Simulation summary

- ε-FeSi (space group P213), (201) surface: r2SCAN work function 4.77 eV
- fluorite-type CuAl2 (space group Fm-3m), (110) surface: r2SCAN work function 4.61 eV
- monoclinic Co<sub>5</sub>Ga (space group C2/m), (1 1 -2) surface plane: r2SCAN work function 4.92 eV
- tetragonal ZrCoGaAl<sub>4</sub> (space group P4/mmm), (1 1 3) surface plane, no spin: r2SCAN work function 4.29 eV